At the r2SCAN meta-GGA level, orthorhombic Sr2CaPd in Cmcm shows a mean Bader basin volume (Sr) of 28.9 Å³, a mean Bader basin volume (Ca) of 36.2 Å³ and a mean Bader basin volume (Pd) of 54.1 Å³.
According to r2SCAN meta-GGA, monoclinic SrPu2H8 in C2/m has a mean Bader basin volume (Sr) of 17.3 Å³, a mean Bader basin volume (Pu) of 19.5 Å³ and a mean Bader basin volume (H) of 8.0 Å³.
At the r2SCAN meta-GGA level, orthorhombic TaNiAs2 in Pnma shows a mean Bader basin volume (Ta) of 13.8 Å³, a mean Bader basin volume (Ni) of 11.5 Å³ and a mean Bader basin volume (As) of 18.1 Å³.
At the r²SCAN+rVV10 level, orthorhombic Ca2LaIr in Cmcm shows a mean Bader basin volume (Ca) of 19.9 Å³, a mean Bader basin volume (La) of 40.5 Å³ and a mean Bader basin volume (Ir) of 43.7 Å³.
At the r2SCAN meta-GGA level, Sr2Pd5Ge3 in Ibam shows a mean Bader basin volume (Sr) of 18.2 Å³, a mean Bader basin volume (Pd) of 21.7 Å³ and a mean Bader basin volume (Ge) of 18.3 Å³.
According to r2SCAN meta-GGA, hexagonal TiCoGe in P-62m has a mean Bader basin volume (Ti) of 9.9 Å³, a mean Bader basin volume (Co) of 14.3 Å³ and a mean Bader basin volume (Ge) of 16.3 Å³.
At the r²SCAN+U level, monoclinic InNp2F8 in C2/m shows a mean Bader basin volume (In) of 26.8 Å³, a mean Bader basin volume (Np) of 16.6 Å³ and a mean Bader basin volume (F) of 14.4 Å³.
At the r²SCAN+rVV10 level, tetragonal CuSbAs2 in I-42d shows a mean Bader basin volume (Cu) of 15.9 Å³, a mean Bader basin volume (Sb) of 27.8 Å³ and a mean Bader basin volume (As) of 25.9 Å³.